the reaction TiCl3* → TiCl2* + Cl* on Si-terminated TiSi(210) (axes b < c < a)
functional: rev-vdW-DF2
Ti-Cl bond length in the transition state (breaking bond): 3.09 Å
magnitude of the imaginary frequency at the transition state in the rigid-slab approximation: 99 cm⁻¹
net QTAIM charge on the adsorbate in the transition state: -0.70 e
ΔZPE‡ (forward): -0.02 eV

InGaZnO4 (R3m) with W on 11.1% of the Zn sites (1.4×10²¹ cm⁻³), crystal with Ga and Zn in separate layers, periodic array of neutral dopants, at the undoped r2SCAN lattice, site symmetry m, no spin-orbit coupling
functional: TASK on r²SCAN geometries
remark: the same calculation in HSE06 missed its lab check
calculated change in E<sub>g</sub> with doping (host-like valence edge to host-like conduction edge): 0.065 eV